DFT results

RPBE on r2SCAN geometries predicts that one impact of a neutral 25 eV Ne atom on amorphous SiO2 with free OH at a surface density of 1.4 groups/nm² (incident along the normal, aimed at a point 0.1 Å from the highest Si atom, on a line that passes 1.28 Å from O at the top and 1.96 Å from H 0.1 Å above the top, slab at 0 K, at the moment of the greatest force on the projectile) (remark: not checked against measurements; one trajectory, not a mean; a learned potential made the glass) has a potential energy (relative to the slab at rest and the projectile far away) of 13.94 eV.
PBEsol on r2SCAN geometries gives one impact of a neutral 25 eV Br atom on bare Si(100), with buckled dimers (p(2×2)) (incident along the normal, aimed at a point 0.1 Å from the highest Si atom, on a line that passes 0.10 Å from Si at the top and 1.82 Å from Si 1.4 Å below the top, slab at 0 K, at the moment of the greatest force on the projectile) (remark: not checked against measurements; one trajectory, not a mean) a potential energy (relative to the slab at rest and the projectile far away) of 4.05 eV.
PBEsol on r2SCAN geometries gives one impact of a neutral 35 eV Ar atom on fluorinated monoclinic HfO2(-111), with 18.3 F per nm² (incident along the normal, aimed at a point 0.1 Å from the highest atom, which is F, on a line that passes 0.08 Å from F 1.8 Å above the top and 0.69 Å from Hf at the top, slab at 0 K, at the moment of the greatest force on the projectile) (remark: not checked against measurements; one trajectory, not a mean) a potential energy (relative to the slab at rest and the projectile far away) of 15.88 eV.
r2SCAN+rVV10 on r2SCAN geometries predicts that one impact of a neutral 25 eV Ar atom on GaN(0001), with three Cl for every four top Ga atoms (incident along the normal, aimed at a point 0.1 Å from the highest atom, which is Cl, on a line that passes 0.13 Å from Cl 2.1 Å above the top and 0.40 Å from Ga at the top, slab at 0 K, at the moment of the greatest force on the projectile) (remark: not checked against measurements; one trajectory, not a mean) has a potential energy (relative to the slab at rest and the projectile far away) of 13.34 eV.
r2SCAN+rVV10 on r2SCAN geometries predicts that one impact of a neutral 50 eV Ar atom on initially bare TiN(100), after adding 8.4 Cl per nm² (incident along the normal, aimed at a point 0.1 Å from the highest atom, which is Cl, on a line that passes 0.10 Å from Cl 2.2 Å above the top and 0.10 Å from Ti at the top, slab at 0 K, at the moment of the greatest force on the projectile) (remark: not checked against measurements; one trajectory, not a mean) has a potential energy (relative to the slab at rest and the projectile far away) of 25.19 eV.
PBEsol on r2SCAN geometries predicts that one impact of a neutral 35 eV Ar atom on bare amorphous Al2O3 (incident along the normal, aimed at a point 0.1 Å from the middle of the widest gap between the top atoms, on a line that passes 0.60 Å from O 1.6 Å below the top and 1.78 Å from Al 1.7 Å below the top, slab at 0 K, at the moment of the greatest force on the projectile) (remark: not checked against measurements; one trajectory, not a mean; a learned potential made the glass) has a potential energy (relative to the slab at rest and the projectile far away) of 10.27 eV.
PBEsol on r2SCAN geometries predicts that one impact of a neutral 50 eV Ar atom on β-Si3N4(0001) with 6.0 Si–H bonds and 6.0 NH groups per nm² (incident along the normal, on a line that passes 0.10 Å from H 0.6 Å above the top and 0.53 Å from N 0.2 Å below the top, slab at 0 K, at the moment of the greatest force on the projectile) (remark: not checked against measurements; one trajectory, not a mean) has a potential energy (relative to the slab at rest and the projectile far away) of 10.62 eV.
r2SCAN+rVV10 on r2SCAN geometries gives one impact of a neutral 25 eV Ar atom on (110) face of tungsten, initially clean, with 14.2 O per nm² added (incident along the normal, aimed at a point 0.1 Å from the highest W atom, on a line that passes 1.59 Å from O 1.2 Å above the top and 1.61 Å from O 1.2 Å above the top, slab at 0 K, at the moment of the greatest force on the projectile) (remark: not checked against measurements; one trajectory, not a mean) a potential energy (relative to the slab at rest and the projectile far away) of 18.82 eV.
RPBE on r2SCAN geometries gives one impact of a neutral 50 eV Ar atom on Mo(110) without adsorbates (incident at 55° from the normal, on a line that passes 1.28 Å from Mo at the top and 1.59 Å from Mo at the top, slab at 0 K, at the moment of the greatest force on the projectile) (remark: not checked against measurements; one trajectory, not a mean) a potential energy (relative to the slab at rest and the projectile far away) of 12.98 eV.
PBEsol on r2SCAN geometries predicts that one impact of a neutral 15 eV Ar atom on initially bare Cu(111), after adding 9.1 Cl per nm² (incident along the normal, aimed at a point 0.1 Å from the highest atom, which is Cl, on a line that passes 0.11 Å from Cl 1.6 Å above the top and 1.10 Å from Cu 0.4 Å below the top, slab at 0 K, at the moment of the greatest force on the projectile) (remark: not checked against measurements; one trajectory, not a mean) has a potential energy (relative to the slab at rest and the projectile far away) of 7.34 eV.
RPBE on r2SCAN geometries predicts that one impact of a neutral 35 eV Ar atom on WSe2 (monolayer) (incident along the normal, aimed at a point 0.1 Å from the middle of the widest gap between the top atoms, on a line that passes 1.81 Å from Se at the top and 1.94 Å from Se at the top, slab at 0 K, at the moment of the greatest force on the projectile) (remark: not checked against measurements; one trajectory, not a mean) has a potential energy (relative to the slab at rest and the projectile far away) of 13.11 eV.